DFT results

Task: estimate the r2SCAN+U result for Ca₈Mg₅Fe₂Si₁₆O₄₈ (space group C2).
Answer: net magnetic moment μ 0.00 Bohr magnetons per atom

Q: What does r²SCAN give for Co₂Ni (space group P-3m1)?
A: The formation energy per atom is 0.01 eV per atom.

Q: What does HSE06 give for KBaCaYTe4 (space group P2/m)?
A: The theoretical bandgap is 2.09 eV.

Q: What does r²SCAN give for ZrSiO (space group P4/nmm)?
A: The density is 5.66 g/cm3, the ΔE vs. competing phases is 260 meV/atom, the E_coh is 6.34 eV per atom and the total density of states (TDOS) at E_F is 0.18 per eV per atom.

Task: estimate the r²SCAN result for Na4SiO4 (space group P-421c).
Answer: stabilisation energy of the self-trapped hole relative to the delocalised hole 0.91 eV and hole polaron level above the VBM 2.31 eV

Task: estimate the r²SCAN result for Zr6Ga2C (space group P21/c) (remark: the magnetic order is undecided).
Answer: maximum local magnetic moment 0.08 Bohr magnetons, saturation magnetisation μ_0M_s 0.07 T and absolute value of the spin polarization at E_F 16 %

Task: estimate the GGA-PBEsol result for Ta₇Nb₂Au₄C₆ (space group P2/m).
Answer: V/N 13.7 Å^3/atom

Q: What does r²SCAN give for LiTaTeO₆ (space group P4₂nm)?
A: The incompressibility is 147 GPa.

Task: estimate the r²SCAN result for Cu₄Hf₇S₁₆ (space group R-3m).
Answer: G 32 GPa and elastic modulus 84 GPa

Task: estimate the r²SCAN result for Zr₄PbO₂ (space group P6₃/mmc).
Answer: net magnetic moment μ 0.00 Bohr magnetons per atom

Task: estimate the r2SCAN+rVV10 result for NdAsS (space group Pnma) (remark: 4f moments left out).
Answer: net magnetic moment μ 0.00 Bohr magnetons per atom

Task: estimate the HSE06 result for PbO (space group R-3).
Answer: formation energy per atom -0.98 eV per atom
When PbO (phase not stated) is measured, the formation enthalpy is -217.86 kJ/mol, or -1.129 eV/atom (298 K).

Q: What does r2SCAN+rVV10 give for tetragonal PbTiO₃?
A: The density is 7.96 g/cm3, the ΔE vs. competing phases is -40 meV/atom and the E_coh is 5.91 eV per atom.
In experiments on it, the density is 7.9 g/cm³ (single crystal).

Q: What does derived from HSE06, and from the study of a defect (r2SCAN, against HSE06's band edges) give for the point defect Sn(Sb) in BiSbO₃ (space group P2₁/c)?
A: The energy separation between the dopant's acceptor level and the closer band edge is 1.47 eV.

Q: What does r²SCAN give for the (112) surface of HfZrFe4Si2 (space group P4/mmm) (no spin)?
A: The work function Φ is 4.12 eV.

Q: What does r2SCAN+rVV10 give for Cd₃Te₂Br₂ (space group P-4m2)?
A: The net magnetic moment μ is 0.00 Bohr magnetons per atom.